With r2SCAN with semicore states, we obtain for a Zn atom (bonded to 3 O at 1.83 to 2.06 Å) in gallium zinc oxide (amorphous, 1 Ga per 5 Zn) (quenched structure 1, no defects) (remark: such values missed their lab check; a learned potential made the glass; the sign means little, as η is near 1) a ⁶⁷Zn NMR quadrupolar coupling parameter C_Q of 47.4 MHz.

Calculations on a Zn atom (bonded to 6 O; 3.34 Å from the defect) at an O vacancy (charge +2; the missing O was bonded to 2 In and 2 Ga; nearest metals Ga at 2.2 Å, In at 2.3 Å, Ga at 2.3 Å, In at 2.7 Å and Zn at 3.0 Å) in InGaZnO$_{4}$ in the amorphous state with LAK on r2SCAN geometries (remark: such values missed their lab check; a learned potential made the glass; includes a lasting rearrangement of the glass) yield a ⁶⁷Zn NMR quadrupolar coupling parameter C_Q of -12.7 MHz.

With HSE06 on r2SCAN geometries, we obtain for a Zn atom (bonded to 5 O; 2.59 Å from the defect) at interstitial H (charge +1; as a hydroxyl; nearest metals Ga at 2.4 Å, Zn at 2.6 Å, Zn at 2.8 Å, Ga at 2.8 Å and In at 3.0 Å) in amorphous In-Ga-Zn-O (In:Ga:Zn = 1:1:2) (remark: such values missed their lab check; a learned potential made the glass) a ⁶⁷Zn NMR quadrupolar coupling parameter C_Q of -20.9 MHz.

Calculations on a Zn atom (bonded to 5 O; 3.84 Å from the defect) at an O vacancy (charge +2; the missing O was bonded to 1 Ga and 3 Zn; nearest metals Zn at 1.8 Å, Zn at 2.3 Å, Zn at 2.3 Å, Ga at 2.3 Å and Ga at 3.2 Å) in amorphous In-Ga-Zn-O (In:Ga:Zn = 1:1:4) with HSE06 on r2SCAN geometries (remark: such values missed their lab check; a learned potential made the glass; includes a lasting rearrangement of the glass) yield a ⁶⁷Zn NMR quadrupolar coupling parameter C_Q of 24.1 MHz.

With r2SCAN with semicore states, we obtain for a Zn atom (bonded to 4 O at 1.87 to 2.33 Å) in indium zinc oxide (amorphous, 2 In per 1 Zn) (quenched structure 1, no defects) (remark: such values missed their lab check; a learned potential made the glass) a ⁶⁷Zn NMR quadrupolar coupling parameter C_Q of 36.8 MHz.

Calculations on a Zn atom (neighbours O at 1.96, 2.02 and 2.03 Å; H at 1.66 Å; nearest metal Zn at 2.83 Å; 1.66 Å from the defect) at an O vacancy holding one H (charge +1; as H on metal; the missing O was bonded to 4 Zn; nearest metals Zn at 2.0 Å, Zn at 2.1 Å, Zn at 2.2 Å, Zn at 2.6 Å and Zn at 3.6 Å) in amorphous In-Zn oxide (In:Zn = 1:5) with LAK on r2SCAN geometries (remark: such values missed their lab check; a learned potential made the glass; includes a lasting rearrangement of the glass) yield a ⁶⁷Zn NMR quadrupolar coupling parameter C_Q of -19.1 MHz and an asymmetry η$_{Q}$ of the quadrupole coupling tensor of 0.89.

With LAK on r2SCAN geometries, we obtain for a Zn atom (bonded to 4 O; 3.71 Å from the defect) at interstitial H (charge -1; as a hydroxyl; nearest metals Zn at 2.2 Å, Zn at 2.4 Å, Zn at 2.4 Å, Zn at 2.4 Å and Zn at 2.4 Å) in amorphous In-Zn oxide (In:Zn = 1:3) (remark: such values missed their lab check; a learned potential made the glass; it may ionize in a larger cell; metals trap two of the electrons, and in HSE06 such forms are almost never as stable as charge +1) a ⁶⁷Zn NMR quadrupolar coupling parameter C_Q of 14.1 MHz.

Calculations on a Zn atom (bonded to 5 O; 3.83 Å from the defect) at interstitial H (charge -1; as a hydroxyl; nearest metals In at 2.5 Å, Zn at 2.7 Å, In at 2.7 Å, In at 2.8 Å and In at 3.1 Å) in amorphous In-Ga-Zn-O (In:Ga:Zn = 3:1:1) with r²SCAN (remark: such values missed their lab check; a learned potential made the glass; it may ionize in a larger cell; metals trap two of the electrons, and in HSE06 such forms are almost never as stable as charge +1; includes a lasting rearrangement of the glass) yield a ⁶⁷Zn NMR quadrupolar coupling parameter C_Q of 28.3 MHz and an asymmetry η$_{Q}$ of the quadrupole coupling tensor of 0.85.

Calculations on a Zn atom (bonded to 4 O at 1.89 to 2.04 Å) in amorphous In-Ga-Zn-O (In:Ga:Zn = 4:2:3) (quenched structure 1, no defects) with HSE06 on r2SCAN geometries (remark: such values missed their lab check; a learned potential made the glass) yield a ⁶⁷Zn NMR quadrupolar coupling parameter C_Q of 19.7 MHz.

With HSE06 on r2SCAN geometries, we obtain for a Zn atom (bonded to 5 O; to 4 O without the defect; 3.97 Å from the defect) at an O vacancy holding one H (charge -1; as H on metal; the missing O was bonded to 3 Ga; nearest metals Ga at 1.4 Å, Zn at 2.0 Å, Ga at 2.3 Å, Zn at 3.0 Å and Ga at 3.2 Å) in amorphous In-Ga-Zn-O (In:Ga:Zn = 1:2:1) (remark: such values missed their lab check; a learned potential made the glass; metals trap two of the electrons, and in HSE06 such forms are almost never as stable as charge +1; the sign means little, as η is near 1) a ⁶⁷Zn NMR quadrupolar coupling parameter C_Q of -33.1 MHz.

With r2SCAN with semicore states, we obtain for a Zn atom (bonded to 5 O at 2.04 to 2.23 Å) in amorphous In-Ga-Zn-O (In:Ga:Zn = 5:1:3) (quenched structure 2, no defects) (remark: such values missed their lab check; a learned potential made the glass; the sign means little, as η is near 1) a ⁶⁷Zn NMR quadrupolar coupling parameter C_Q of -13.3 MHz.

With r²SCAN, we obtain for a Zn atom (bonded to 4 O; 3.18 Å from the defect) at interstitial H (charge -1; as H on metal; nearest metals Zn at 1.7 Å, In at 1.9 Å, Ga at 2.4 Å, Zn at 3.2 Å and In at 3.3 Å) in amorphous In-Ga-Zn oxide (In:Ga:Zn = 3:1:2) (remark: such values missed their lab check; a learned potential made the glass; usually not the lowest form at this charge) a ⁶⁷Zn NMR quadrupolar coupling parameter C_Q of 24.7 MHz and an asymmetry η$_{Q}$ of the quadrupole coupling tensor of 0.51.

With LAK on r2SCAN geometries, we obtain for a Zn atom (bonded to 5 O; to 4 O without the defect; 2.17 Å from the defect) at an O vacancy (charge +2; the missing O was bonded to 1 Ga and 3 Zn; nearest metals Ga at 2.1 Å, Zn at 2.2 Å, Zn at 2.2 Å, Zn at 2.2 Å and Ga at 3.0 Å) in amorphous Ga-Zn oxide (Ga:Zn = 1:1) (remark: such values missed their lab check; a learned potential made the glass; includes a lasting rearrangement of the glass) a ⁶⁷Zn NMR quadrupolar coupling parameter C_Q of 29.1 MHz.

With HSE06 on r2SCAN geometries, we obtain for a Zn atom (bonded to 3 O and 1 H; to 4 O without the defect; 1.69 Å from the defect) at an O vacancy holding one H (charge -1; as H on metal; the missing O was bonded to 2 Ga and 1 Zn; nearest metals Ga at 1.3 Å, Ga at 2.0 Å, Zn at 2.1 Å, Ga at 3.1 Å and Ga at 3.3 Å) in gallium zinc oxide (amorphous, 2 Ga per 1 Zn) (remark: such values missed their lab check; a learned potential made the glass; metals trap two of the electrons, and in HSE06 such forms are almost never as stable as charge +1; the sign means little, as η is near 1) a ⁶⁷Zn NMR quadrupolar coupling parameter C_Q of -27.8 MHz.

With LAK on r2SCAN geometries, we obtain for a Zn atom (bonded to 4 O at 1.93 to 2.06 Å) in indium zinc oxide (amorphous, 1 In per 1 Zn) (quenched structure 3, no defects) (remark: such values missed their lab check; a learned potential made the glass) a ⁶⁷Zn NMR quadrupolar coupling parameter C_Q of -15.2 MHz.

Calculations on a Zn atom (bonded to 5 O at 1.93 to 2.12 Å) in amorphous In-Ga-Zn-O (In:Ga:Zn = 3:2:1) (quenched structure 2, no defects) with LAK on r2SCAN geometries (remark: such values missed their lab check; a learned potential made the glass) yield a ⁶⁷Zn NMR quadrupolar coupling parameter C_Q of 25.2 MHz.

Calculations on a Zn atom (bonded to 5 O; to 4 O without the defect; 2.44 Å from the defect) at interstitial H (charge -1; as a hydroxyl; nearest metals Zn at 2.4 Å, In at 2.5 Å, In at 2.5 Å, In at 2.6 Å and In at 2.9 Å) in amorphous In-Ga-Zn-O (In:Ga:Zn = 2:3:1) with r²SCAN (remark: such values missed their lab check; a learned potential made the glass; metals trap two of the electrons, and in HSE06 such forms are almost never as stable as charge +1; includes a lasting rearrangement of the glass; the sign means little, as η is near 1) yield a ⁶⁷Zn NMR quadrupolar coupling parameter C_Q of -17.6 MHz and an asymmetry η$_{Q}$ of the quadrupole coupling tensor of 0.93.

Calculations on a Zn atom (bonded to 4 O at 1.94 to 2.02 Å) in amorphous In-Ga-Zn-O (In:Ga:Zn = 2:1:3) (quenched structure 1, no defects) with r2SCAN with semicore states (remark: such values missed their lab check; a learned potential made the glass; the sign means little, as η is near 1) yield a ⁶⁷Zn NMR quadrupolar coupling parameter C_Q of -14.4 MHz.

With r2SCAN with semicore states, we obtain for a Zn atom (bonded to 4 O at 1.92 to 2.05 Å) in amorphous In-Ga-Zn-O (In:Ga:Zn = 2:2:1) (quenched structure 7, no defects) (remark: such values missed their lab check; a learned potential made the glass; the sign means little, as η is near 1) a ⁶⁷Zn NMR quadrupolar coupling parameter C_Q of -22.4 MHz.

With r²SCAN, we obtain for a Zn atom (bonded to 4 O at 1.93 to 2.04 Å) in amorphous In-Ga-Zn-O (In:Ga:Zn = 5:1:6) (quenched structure 4, no defects) (remark: such values missed their lab check; a learned potential made the glass) a ⁶⁷Zn NMR quadrupolar coupling parameter C_Q of -19.7 MHz and an asymmetry η$_{Q}$ of the quadrupole coupling tensor of 0.76.

Calculations on a Zn atom (bonded to 4 O at 1.92 to 2.08 Å) in amorphous In-Ga-Zn-O (In:Ga:Zn = 4:1:1) (quenched structure 3, no defects) with r2SCAN with semicore states (remark: such values missed their lab check; a learned potential made the glass) yield a ⁶⁷Zn NMR quadrupolar coupling parameter C_Q of 24.5 MHz.

With HSE06 on r2SCAN geometries, we obtain for a Zn atom (bonded to 4 O; 2.61 Å from the defect) at interstitial H (charge -1; as a hydroxyl; nearest metals Ga at 2.4 Å, Zn at 2.6 Å, In at 3.0 Å, Ga at 3.1 Å and Zn at 3.3 Å) in amorphous In-Ga-Zn-O (In:Ga:Zn = 1:3:2) (remark: such values missed their lab check; a learned potential made the glass; metals trap two of the electrons, and in HSE06 such forms are almost never as stable as charge +1; includes a lasting rearrangement of the glass) a ⁶⁷Zn NMR quadrupolar coupling parameter C_Q of 14.9 MHz.